Computed values

Task: estimate the DFT (r2SCAN) result for Br3 Li1 Sr1 in R3c, no. 161.
Answer: crystal density 3.69 g cm⁻³, formation energy with respect to competing phases 34 meV atom⁻¹ and cohesion energy 3.59 eV per atom

Task: estimate the DFT (r2SCAN) result for ZrO(SO₄) (zirconyl sulfate) in P4/nmm, no. 129.
Answer: crystal density 3.75 g cm⁻³, formation energy with respect to competing phases 43 meV atom⁻¹ and cohesion energy 5.63 eV per atom

Task: estimate the DFT (r2SCAN) result for Al2 Au2 Th1 in P4/nmm, no. 129.
Answer: crystal density 11.22 g cm⁻³, formation energy with respect to competing phases -78 meV atom⁻¹, cohesion energy 4.77 eV per atom and D(EF) 0.36 per eV per atom

Q: What does r2SCAN+rVV10 give for SnHPO₃ (tin(II) phosphite) in R3, no. 146?
A: The crystal density is 3.47 g cm⁻³, the formation energy with respect to competing phases is 59 meV atom⁻¹ and the cohesion energy is 4.59 eV per atom.

Q: What does DFT (r2SCAN) give for K2CaCu3Sb3 in P63/mcm?
A: The crystal density is 4.61 g cm⁻³, the formation energy with respect to competing phases is 110 meV atom⁻¹, the cohesion energy is 2.98 eV per atom and the D(EF) is 0.34 per eV per atom.

Task: estimate the rev-vdW-DF2 result for Al1 Br4 Cl4 I1 in P1, no. 1.
Answer: crystal density 3.12 g cm⁻³

Task: estimate the optB86b-vdW result for C1 Hf1 Nb1 S2 in P3m1, no. 156.
Answer: crystal density 6.88 g cm⁻³, formation energy with respect to competing phases 107 meV atom⁻¹ and D(EF) 0.31 per eV per atom

Q: What does r2SCAN+rVV10 give for As1 Hg1 O4 Zn1 in P1̄, no. 2?
A: The crystal density is 6.05 g cm⁻³, the formation energy with respect to competing phases is 40 meV atom⁻¹ and the cohesion energy is 3.67 eV per atom.

Task: estimate the r2SCAN+rVV10 result for Cl7 Nb3 Te1 in P3m1, no. 156.
Answer: crystal density 3.98 g cm⁻³, formation energy with respect to competing phases 14 meV atom⁻¹ and cohesion energy 4.44 eV per atom

Task: estimate the r2SCAN+rVV10 result for Ba1 La2 Se4 in I4̄2d, no. 122.
Answer: crystal density 6.13 g cm⁻³, formation energy with respect to competing phases -11 meV atom⁻¹ and cohesion energy 5.45 eV per atom

Task: estimate the r2SCAN+rVV10 result for Ba1 Bi1 Br1 in I4/mmm, no. 139.
Answer: crystal density 6.76 g cm⁻³, formation energy with respect to competing phases -19 meV atom⁻¹, cohesion energy 3.79 eV per atom and D(EF) 0.09 per eV per atom

Q: What does r2SCAN+U give for Co1 Ni1 O6 Ti2 in R3, no. 146?
A: The crystal density is 5.02 g cm⁻³ and the formation energy with respect to competing phases is 1 meV atom⁻¹.

Q: What does DFT (r2SCAN) give for Cs1 F6 Lu1 Rb2 in P2₁/c, no. 14?
A: The crystal density is 4.65 g cm⁻³, the formation energy with respect to competing phases is 6 meV atom⁻¹ and the cohesion energy is 4.73 eV per atom.

Q: What does r2SCAN+rVV10 give for Ge3 Ni1 P4 in P4̄3m, no. 215?
A: The crystal density is 4.45 g cm⁻³, the formation energy with respect to competing phases is 17 meV atom⁻¹ and the cohesion energy is 4.07 eV per atom.

Q: What does DFT (r2SCAN) give for Co2 Mn1 Nb1 in Fm3̄m, no. 225?
A: The crystal density is 8.32 g cm⁻³, the cohesion energy is 5.01 eV per atom and the D(EF) is 0.48 per eV per atom.

Q: What does r2SCAN+rVV10 give for Ba3 Bi4 I2 in I4/mmm, no. 139?
A: The crystal density is 7.05 g cm⁻³, the formation energy with respect to competing phases is 37 meV atom⁻¹, the cohesion energy is 3.41 eV per atom and the D(EF) is 0.31 per eV per atom.